| compound | space group | case | theory | remark | result |
|---|---|---|---|---|---|
| rhombohedral ordered Mg0.5Zn0.5O | R3m, no. 160 | -3% biaxial strain in the (0001) plane | PET-MAD-S 1.6+D3(BJ) (machine-learned potential) | - | E_strain 17.54 meV/atom; ⟨σ∥⟩ (tension positive) -8.297 GPa |
| Zn2AsBr | P3m1 | -1.5% biaxial strain in the (11-20) plane | DFT (LDA) | - | E_strain 1.956 meV/atom; ⟨σ∥⟩ (tension positive) -0.860 GPa |
| trigonal LiBS2 | P3m1, no. 156 | +2% uniaxial strain along [0001], other dimensions held | SevenNet-l3i5 (machine-learned potential) | - | E_strain 2.566 meV/atom; uniaxial stress σ (positive in tension) 2.688 GPa |
| Tl5Te3 | I4/mcm | +2% biaxial strain in the (100) plane, other dimensions held | PET-OMat-S (machine-learned potential) | - | E_strain 4.359 meV/atom; ⟨σ∥⟩ (tension positive) 0.971 GPa |
| tetragonal BaTiO3 | P4mm | +1.5% biaxial strain in the (100) plane, other dimensions held | PET-MAD-S 1.6 (machine-learned potential) | - | E_strain 4.898 meV/atom; ⟨σ∥⟩ (tension positive) 3.831 GPa |
| Pb2SnSeTe2 | Imm2 | +1.6% biaxial strain in the (010) plane, other dimensions held | CHGNet 0.3.0 (machine-learned potential) | - | E_strain 3.139 meV/atom; ⟨σ∥⟩ (tension positive) 0.933 GPa |
| orthorhombic In5PAs2Sb2 | Imm2, no. 44 | +3% biaxial strain in the (001) plane, other dimensions held | DFT-PBE | - | E_strain 16.35 meV/atom; ⟨σ∥⟩ (tension positive) 2.592 GPa |
| Ba2CaNb3O9 | Cmmm | -2% uniaxial strain along [100] | PET-OMAD-S (machine-learned potential) | - | E_strain 3.306 meV/atom; uniaxial stress σ (positive in tension) -3.930 GPa |
| Sn2S3Se | Imm2 | +2.4% uniaxial strain along [100] | DFT-PBEsol | - | E_strain 2.539 meV/atom; uniaxial stress σ (positive in tension) 1.522 GPa |
| trigonal Si2CGe | P3m1, no. 156 | +1.6% uniaxial strain along [11-20] | DFT-PBEsol | doubtful | E_strain 0.922 meV/atom |
| tetragonal Zn3SiO5 | P4/nmm, no. 129 | +1% biaxial strain in the (001) plane, other dimensions held | rigid-ion Morse (force field) | - | E_strain 2.296 meV/atom; ⟨σ∥⟩ (tension positive) 3.454 GPa |
| MgSnSi2O7 | C2 | +2.25% shear strain between [001] and [010] | SevenNet-l3i5 (machine-learned potential) | - | E_strain 1.716 meV/atom; shearing stress (τ) 2.099 GPa |
| monoclinic ordered Sn0.125Si0.875 | Pm, no. 6 | +1.5% biaxial strain in the (100) plane, other dimensions held | PET-OMat-S (machine-learned potential) | - | E_strain 5.912 meV/atom; ⟨σ∥⟩ (tension positive) 2.778 GPa |
| InGaNAs | R3m | +4.5% shear strain between [0001] and [1-100] | DFT-PBE | - | E_strain 3.684 meV/atom; shearing stress (τ) 1.331 GPa |
| orthorhombic MgNiZn | Imma, no. 74 | -2.25% uniaxial strain along [100], other dimensions held | SevenNet-l3i5 (machine-learned potential) | - | E_strain 3.589 meV/atom; uniaxial stress σ (positive in tension) -3.617 GPa |
| Mo2SSe2Te | P3m1 | +6.75% shear strain between [11-20] and [0001] | MACE-MPA-0+D3(BJ) (machine-learned potential) | - | E_strain 1.506 meV/atom; shearing stress (τ) 0.252 GPa |
| monoclinic ordered In0.875Ga0.125As | Pm, no. 6 | -2.25% biaxial strain in the (001) plane | DFT-PBE | - | E_strain 10.18 meV/atom; ⟨σ∥⟩ (tension positive) -2.577 GPa |
| ErNi2Si2 | I4/mmm | +1.5% biaxial strain in the (100) plane | CHGNet 0.3.0 (machine-learned potential) | - | E_strain 2.839 meV/atom; ⟨σ∥⟩ (tension positive) 2.055 GPa |
| monoclinic GeSiN2O | Cm, no. 8 | -1.5% uniaxial strain along [010] | DFT-PBE | - | E_strain 2.046 meV/atom; uniaxial stress σ (positive in tension) -3.154 GPa |
| monoclinic Sb2S3 | C2/m, no. 12 | -4.5% uniaxial strain along [100] | SevenNet-0+D3(BJ) (machine-learned potential) | - | E_strain 7.146 meV/atom; uniaxial stress σ (positive in tension) -2.192 GPa |
| rhombohedral Li2TaNbO6 | R3, no. 146 | -2% uniaxial strain along [0001] | optB88-vdW | - | E_strain 2.727 meV/atom; uniaxial stress σ (positive in tension) -4.029 GPa |
| HfSnS4 | - | 2D form, +4.5% uniaxial strain along a shortest lattice vector | DFT-PBEsol | - | E_strain 16.09 meV/atom; 2D uniaxial stress σ (positive in tension) 2.938 N/m |
| monoclinic NaLi2Bi3S6 | C2/m, no. 12 | +3% biaxial strain in the (010) plane, other dimensions held | DFT-PBE | - | E_strain 10.91 meV/atom; ⟨σ∥⟩ (tension positive) 2.363 GPa |
| monoclinic ZrNbRu2Si2 | Pm, no. 6 | +2% biaxial strain in the (010) plane, other dimensions held | PET-OMat-S (machine-learned potential) | - | E_strain 16.69 meV/atom; ⟨σ∥⟩ (tension positive) 8.128 GPa |